According to r²SCAN, a neutral silver vacancy (VAg) (site 4 of 4) in CuAg7 (space group P-1) (24-atom cell) has an average displacement of first-nearest-neighbor atoms away from the defect site of -0.036 angstrom and a max. displacement of host atoms of 0.117 angstrom.
According to r²SCAN, a neutral tin vacancy (VSn) in SnGe2STe2 (space group P3m1) (24-atom cell) has an average displacement of first-nearest-neighbor atoms away from the defect site of 0.301 angstrom and a max. displacement of host atoms of 0.441 angstrom.
At the GGA-PBEsol level, a neutral iron vacancy (VFe) (site 1 of 3) in CoFe6Ge (space group P4/mmm) (32-atom cell) shows an average displacement of first-nearest-neighbor atoms away from the defect site of -0.065 angstrom and a max. displacement of host atoms of 0.066 angstrom.
At the r²SCAN level, a neutral Ni vacancy (site 1 of 3) in Ca2Ni4InSb3 (space group P-4m2) (30-atom cell) shows an average displacement of first-nearest-neighbor atoms away from the defect site of -0.018 angstrom and a max. displacement of host atoms of 0.070 angstrom.
According to r²SCAN, a neutral boron vacancy (VB) (site 4 of 8) in B8PAs6Sb (space group Cm) (32-atom cell) has an average displacement of first-nearest-neighbor atoms away from the defect site of -0.078 angstrom and a max. displacement of host atoms of 0.137 angstrom.
At the r²SCAN level, a neutral Pd-on-Au antisite in Ba2PdAu6Si (space group R-3m) (30-atom cell) shows an average displacement of first-nearest-neighbor atoms away from the defect site of -0.064 angstrom and a max. displacement of host atoms of 0.153 angstrom.
According to HSE, a neutral S-on-Se antisite (site 3 of 3) in Pb6SSe3Te2 (space group P4mm) (24-atom cell) has an average displacement of first-nearest-neighbor atoms away from the defect site of -0.016 angstrom and a max. displacement of host atoms of 0.086 angstrom.
At the r²SCAN level, a neutral aluminum vacancy (VAl) (site 2 of 2) in Al4CuNiCo2 (space group Amm2) (32-atom cell) shows an average displacement of first-nearest-neighbor atoms away from the defect site of -0.031 angstrom and a max. displacement of host atoms of 0.185 angstrom.